- CsCl-type ScCd: SCAN cell volume per atom 21.5 Å3/atom
- PtAu in No. 123, biaxially strained by +1% in the (110) plane, cell otherwise fixed: EAM (force field) softest optical mode frequency at q = 0 (negative if unstable) 92.09 cm-1
- Heusler LiAg2Sn: PBEsol bulk modulus K 75 GPa
- B2 PdCu: r2SCAN Fermi velocity averaged over the Fermi surface 4.177 10⁵ m/s
- Ca2TiSnO6 in No. 225: vdW-DF-C09 (remark: doubtful) electron effective mass 1.91 m_0
- Ba2SrCr6O15 in No. 5: PBE+U lattice parameter a 16.78 Å, b-axis length 3.875 Å, c-axis length 9.498 Å, angle between the a and c axes of the conventional cell 102.3 °
- Sr2PbTiO6 in I4/m: r2SCAN heat of formation -2.66 eV/atom
- ordered Mg0.5Zn0.5O in No. 187, -1.5% biaxial strain parallel to (10-10): r2SCAN+D3(BJ) hole effective mass m_h* harmonically averaged over directions 1.012 m_0, strain energy 3.059 meV/atom, mean in-plane stress (negative in compression) -2.783 GPa